DFT results

1. FeNb2O6 (010) surface (No. 12), 7.5 Å slab: HSE06 calculated band gap 2.76 eV; vs measured: bulk FeNb2O6 (columbite, Pbcn): band gap = 2.08 eV (Fe2+ to Nb5+ charge transfer)
2. InBr3 (No. 12): r2SCAN+D3(BJ) calculated band gap 3.05 eV
3. LaAgF4 (101) surface (No. 123), 13.2 Å slab: HISS calculated band gap 5.81 eV
4. Cu2Cd3HgGa2Se8 (No. 5): PBEsol calculated band gap 0.00 eV